Calculated properties

compound & symmetry & system & functional & remark & result \\
\hline
Ti$_{2}$Ni$_{2}$AlP & R3m, No. 160 & V$_\text{Ti}^{0}$ defect (4-fold site), 24-atom cell & r²SCAN & - & net magnetic moment of the simulation cell (spin only) 0.003 Bohr magnetons; maximum atom-resolved spin moment 0.001 Bohr magnetons \\
Al$_{2}$SeS & P-6m2, No. 187 & P$_\text{Se}$ defect, 1 in 18 & revTPSS & - & net magnetic moment of the simulation cell (spin only) 1 Bohr magnetons; maximum atom-resolved spin moment 0.178 Bohr magnetons \\
Nb$_{2}$WVO$_{8}$ & P2/m, No. 10 & F$_\text{O}$ defect (next to 1 Nb and 2 V), 12.5% F & HSE06 & doubtful: the cell's symmetry or starting geometry may have kept it from a lower structure & net magnetic moment of the simulation cell (spin only) 1.04 Bohr magnetons; maximum atom-resolved spin moment 1.421 Bohr magnetons \\
In2PAs & P-4m2 & Pb substituting for In, 6.25% Pb & PBEsol & doubtful & net magnetic moment of the simulation cell (spin only) 0.500 Bohr magnetons; maximum atom-resolved spin moment 0.057 Bohr magnetons \\
SiSn & R-3m & Co substituting for Si, 1 in 14 & PBE & - & net magnetic moment of the simulation cell (spin only) 1 Bohr magnetons; maximum atom-resolved spin moment 0.821 Bohr magnetons \\
Ag$_{4}$SSe & Amm2, No. 38 & Bi$_\text{S}$ defect, 1 in 4 & LDA & doubtful & net magnetic moment of the simulation cell (spin only) 0.000 Bohr magnetons; maximum atom-resolved spin moment 0.000 Bohr magnetons \\
lead fluoride & Fm-3m, No. 225 & Na$_\text{Pb}$ defect, 1 in 8 & PBE & - & net magnetic moment of the simulation cell (spin only) 0.953 Bohr magnetons; maximum atom-resolved spin moment 0.041 Bohr magnetons \\
HgZnS2 & P3m1 & Al substituting for Hg (site 2 of 3), 1 in 9 & PBE & doubtful & net magnetic moment of the simulation cell (spin only) 0.486 Bohr magnetons; maximum atom-resolved spin moment 0.024 Bohr magnetons \\
Ga$_{4}$AsP$_{3}$ & P-43m, No. 215 & V$_\text{Ga}^{0}$ defect, 32-atom cell & PBE & doubtful: the moment doesn't fit the electron count, so bands are partly filled on this k-mesh & net magnetic moment of the simulation cell (spin only) 1.81 Bohr magnetons; maximum atom-resolved spin moment 0.151 Bohr magnetons \\
GaAlPAs & Pmm2 & neutral Ga vacancy, 32-atom cell & r²SCAN & doubtful: the moment doesn't fit the electron count, so bands are partly filled on this k-mesh & net magnetic moment of the simulation cell (spin only) 1.889 Bohr magnetons; maximum atom-resolved spin moment 0.205 Bohr magnetons \\
In$_{3}$GaSe$_{3}$S & P3m1, No. 156 & C$_\text{Ga}$ defect, 1 in 4 & PBE+D3(BJ) & doubtful: the moment doesn't fit the electron count, so bands are partly filled on this k-mesh & net magnetic moment of the simulation cell (spin only) 0.556 Bohr magnetons; maximum atom-resolved spin moment 0.045 Bohr magnetons \\
Cd$_{2}$Zn$_{3}$S$_{5}$ & R3m, No. 160 & Sb$_\text{S}$ defect (site 1 of 5), 6.67% Sb & PBE & doubtful: the moment doesn't fit the electron count, so bands are partly filled on this k-mesh & net magnetic moment of the simulation cell (spin only) 0.553 Bohr magnetons; maximum atom-resolved spin moment 0.129 Bohr magnetons \\
In$_{2}$Ga$_{2}$SSe$_{3}$ & P3m1, No. 156 & Cd$_\text{Ga}$ defect (site 2 of 2), 1 in 8 & PBE+D3 & doubtful & net magnetic moment of the simulation cell (spin only) 0.000 Bohr magnetons; maximum atom-resolved spin moment 0.000 Bohr magnetons \\
magnesium metagermanate & C2/m, No. 12 & In$_\text{Ge}$ defect, 16.7% In & r²SCAN & - & net magnetic moment of the simulation cell (spin only) 1 Bohr magnetons; maximum atom-resolved spin moment 0.505 Bohr magnetons \\
GeSi2N4 & I-42d & neutral Si vacancy, 28-atom cell & PBE & - & net magnetic moment of the simulation cell (spin only) 4 Bohr magnetons \\
lead molybdate & C2/c, No. 15 & V$_\text{O}^{0}$ defect, 24-atom cell & PBEsol & - & net magnetic moment of the simulation cell (spin only) 2 Bohr magnetons; maximum atom-resolved spin moment 1.270 Bohr magnetons \\
WMo$_{3}$Se$_{8}$ & P-6m2, No. 187 & Se$_\text{Mo}^{0}$ defect (site 2 of 2), 36-atom cell & PBE+D3(BJ) & doubtful & net magnetic moment of the simulation cell (spin only) 0.399 Bohr magnetons; maximum atom-resolved spin moment 0.142 Bohr magnetons \\
zinc chromite & I4$_{1}$/amd, No. 141 & V$_\text{O}^{0}$ defect, 28-atom cell & PBE & - & net magnetic moment of the simulation cell (spin only) 0.000 Bohr magnetons; maximum atom-resolved spin moment 2.353 Bohr magnetons \\
gold(I) bromide & P4$_{2}$/ncm, No. 138 & Cd$_\text{Au}$ defect, under +1.2% of biaxial strain in the (001) plane, 6.25% Cd & PBE+D3 & doubtful & net magnetic moment of the simulation cell (spin only) 0.000 Bohr magnetons; maximum atom-resolved spin moment 0.000 Bohr magnetons \\
Ge$_{3}$Si$_{3}$N$_{8}$ & P-6, No. 174 & V$_\text{Si}^{0}$ defect, 28-atom cell & PBEsol & doubtful: the moment doesn't fit the electron count, so bands are partly filled on this k-mesh & net magnetic moment of the simulation cell (spin only) 2.889 Bohr magnetons; maximum atom-resolved spin moment 0.640 Bohr magnetons \\
W$_{4}$S$_{7}$Se & P3m1, No. 156 & Sb$_\text{Se}$ defect, 1 in 4 & r2SCAN+D3(BJ) & doubtful: the moment doesn't fit the electron count, so bands are partly filled on this k-mesh & net magnetic moment of the simulation cell (spin only) 0.871 Bohr magnetons; maximum atom-resolved spin moment 0.107 Bohr magnetons \\
SnGeO$_{4}$ & Cmmm, No. 65 & Al$_\text{Ge}$ defect, 1 in 4 & PBEsol+D3(BJ)-ATM & doubtful & net magnetic moment of the simulation cell (spin only) 0.086 Bohr magnetons; maximum atom-resolved spin moment 0.010 Bohr magnetons \\
carbon & - & B$_\text{C}$ defect in a sheet, 3.12% B & PBE & doubtful & net magnetic moment of the simulation cell (spin only) 0.500 Bohr magnetons; maximum atom-resolved spin moment 0.016 Bohr magnetons \\
TiSiC$_{2}$ & P3m1, No. 156 & N$_\text{C}$ defect (site 3 of 6), 4.17% N & LDA & doubtful & net magnetic moment of the simulation cell (spin only) 0.000 Bohr magnetons; maximum atom-resolved spin moment 0.000 Bohr magnetons \\